Simulation summary

Within r²SCAN+rVV10, F-substituted rutile SnO$_{2}$(110) (initially bare, 0.8 O/nm² replaced, 2 F per O) (1.29 nm² cell) (remark: from a provisional projection; sensitive to the slab's thickness) is found to have a mean ICOHP of the intact back bonds to O before the modification (surface Sn bonded to 1 F of the added atoms) of -4.54 eV and a mean ICOHP of the intact back bonds to O after the modification (surface Sn bonded to 1 F of the added atoms) of -4.69 eV.
anatase TiO$_{2}$(001) with 7.0 HCl per nm² adsorbed on the clean surface (1.28 nm² cell) was studied in r²SCAN+rVV10 (remark: a rebuilt layer, which a real surface needn't reach; from a provisional projection; the starting surface has a lower form), where its mean ICOHP of the intact back bonds to O before the modification (surface Ti bonded to 1 Cl of the added atoms) equals -4.77 eV and its mean ICOHP of the intact back bonds to O after the modification (surface Ti bonded to 1 Cl of the added atoms) equals -4.66 eV.